formula	symmetry	case	functional	remark	result
the reactant complex of the gas-phase protolysis InF3 + CH3OH → In(CH3O)F2 + HF	-	singlet	r2SCAN-D4//ωB97X-D3(BJ)	not checked against measurements	H − H(separated reactants) at 298 K -108.4 kJ mol⁻¹
the reaction CH2NH2* → CH2NH* + H* on Mo(321)	-	-	harmonic transition-state theory on r2SCAN+rVV10//rev-vdW-DF2	the same calculation in rev-vdW-DF2 missed its lab check on barriers	log10 of the rate constant of the forward reaction in s⁻¹ at 200 °C 3.8; log10 of the rate constant of the forward reaction in s⁻¹ at 300 °C 5.3; log10 of the rate constant of the forward reaction in s⁻¹ at 400 °C 6.4; log10 of the reverse rate constant in s⁻¹ at 300 °C, per site at unit coverages -3.3
SiO2 on Si(001) under 1.5% biaxial compression	-	Si atom (bonded to 4 Si at 2.32 to 2.34 Å; 2.8 Å from the defect's centre; 7.7 Å into the Si from the interface) at interstitial H (charge +1; 8.1 Å into the Si from the interface) in a stack	HSE06	one small model of the interface	net charge on Si from ground-state IAO population analysis 0.00 e
the product complex of the gas-phase abstraction MoCl5 + CH3 → MoCl4 + CH3Cl	-	triplet	ωB97X-D3(BJ)	-	ΔS(298 K, 1 bar) relative to separated reactants -133.8 J/(mol K); Hirshfeld charge of the first reactant fragment -0.14 e; total spin population on the atoms of the first reactant 2.00
Al(NMe2)3 adsorbed on Si(100)-(2×1), with one Cl on each dimer atom	-	molecularly adsorbed at 0.85 per nm²	r2SCAN+rVV10	not checked against measurements; the gap nearly closes, so it's sensitive to the cell and method; counts from the monomer, though the vapour can be largely dimers; at best metastable, as a reacted form is lower in r2SCAN+rVV10	binding energy to the surface (negative if bound) -0.57 eV
freestanding Hf0.5Zr0.5O2 membrane with (101) faces and 12 cation layers, derived from the centrosymmetric Pbcn polymorph	-	indexing cell: 4.9 × 5.7 × 5.2 Å, cation order: alternating Hf/Zr planes, adsorbates: none	r2SCAN+rVV10	not checked against measurements	E_surf (mean of both faces) 1.79 J/m²; relative energy with the bulk monoclinic (P21/c) phase set to zero 512.1 meV per cation; bulk energy of the parent phase with respect to monoclinic P21/c bulk 131.9 meV per cation; absolute difference in E_vac between the top and bottom surfaces 0.07 eV
NiSi	Pnma	random substitution of silicon by germanium, concentration 6% on the silicon sublattice, 3.1 per 100 sites overall, frozen ions, orientationally averaged	r2SCAN + Kubo-Greenwood on PBEsol geometries	not checked against measurements; the extrapolation to zero broadening is over 20% unsure; unreliable and perhaps mostly an artifact, as the method gives even the perfect crystal a sizable resistivity	residual resistivity ρ0 2.2 μΩ cm; residual resistivity per unit defect concentration 0.70 μΩ cm per % of sites
isolated AlN(10-10) slab of 6 cation planes built from the P6_3mc wurtzite phase	-	2×1 supercell, 1 H2O adsorbed on each surface per 31 Å² cell	PBEsol on r2SCAN+rVV10 geometries	the same calculation in r2SCAN+rVV10 missed its lab check	E_surf (mean of both faces, relative to the crystal and free H2O at 0 K) 0.45 J/m²; [E(slab + n H2O) − E(bare slab) − n E(H2O)]/n -3.664 eV
gaseous TaF3	-	name: tantalum trifluoride	ωB97M-V without VV10//ωB97X-D3(BJ)	-	μ_tot 0.00 D
Zr-substituted Ruddlesden-Popper Sr4Ti3O10 (1 Zr on Ti sites per 2 f.u.)	-	C2/m space group, no applied stress, a ≤ b in the frame of the ideal RP cell	PBEsol	the same calculation in PBEsol on the r2SCAN+rVV10 structure missed its lab check	a-axis high-frequency permittivity ε∞ 5.48; ε∞ along b 5.48; ε∞ along c 5.32
the gas-phase reaction GaPhCl2 → GaCl2 + Ph	-	-	a collision-limit estimate on PBE0-D3(BJ)	not checked against measurements	log10 k∞ (s⁻¹), upper bound, 200 °C -18.6; log10 k∞ (s⁻¹), upper bound, 300 °C -11.9; log10 k∞ (s⁻¹), upper bound, 400 °C -7.2
the reactant complex of the gas-phase protolysis WH2Cp2 + HCl → WHCp2Cl + H2	-	singlet	ωB97X-D3(BJ)	-	W–H distance (bond broken in the reaction) 1.71 Å; Mayer bond order (MBO) of the W–H bond cleaved during the reaction 0.85; H–Cl distance (bond broken in the reaction) 1.32 Å; Mayer bond order (MBO) of the H–Cl bond cleaved during the reaction 0.86; W-Cl bond distance (bond that forms during the reaction) 3.94 Å; Mayer bond order of the new W–Cl bond made by the reaction 0.05
diamond-cubic Ge	Fd-3m	complex of a carbon substitutional and a fluorine interstitial defect (C_Ge–F_i), at the measured lattice, charge +1, atom: C with 4 Ge at 2.03 to 2.11 Å, part of the defect	PBEsol ΔSCF on r2SCAN geometries	such values missed their lab check; one k-point can split like atoms by about 0.3 eV; less sure, as charge may have moved towards the hole	C 1s core-level binding energy shift relative to substitutional C on the Ge site in charge state 0 0.14 eV
indium gallium oxide (amorphous, 1 In per 5 Ga)	-	O atom (bonded to 3 Ga; 2.89 Å from the defect) at interstitial H (charge -1; as a hydroxyl; nearest metals Ga at 2.5 Å, Ga at 2.5 Å, Ga at 2.7 Å, Ga at 3.0 Å and Ga at 3.1 Å)	r2SCAN	not checked against measurements; a learned potential made the glass; metals trap two of the electrons, and in HSE06 such forms are almost never as stable as charge +1; includes a lasting rearrangement of the glass; without the cell's charged background, about 0.2 eV higher per unit of positive charge; with the core hole its sign may differ	O 1s binding energy shift in the initial-state approximation, relative to the O mean in the pristine film 0.00 eV; O 1s binding energy shift without final-state effects, relative to the same atom in the absence of the defect -0.03 eV
the gas-phase dissociation HiPr-amd → CH3CHNHC(CH3)NCH(CH3)2 + CH3	-	parent molecule: N,N'-diisopropylacetamidine	B2GP-PLYP-D3(BJ)//ωB97X-D3(BJ)	not checked against measurements	ΔE_diss(0 K) 3.39 eV
V adatom on a free-standing InSe monolayer containing a single top-layer Se vacancy	-	-	RPBE on r2SCAN+rVV10 geometries	not checked against measurements; a trap on the path costs more to leave; from below, a trap on the path costs more to leave; leaving the opening costs more	out-of-plane diffusion barrier across the sheet from the top side, from the landing site 0.50 eV; penetration barrier from below, relative to the landing site 0.44 eV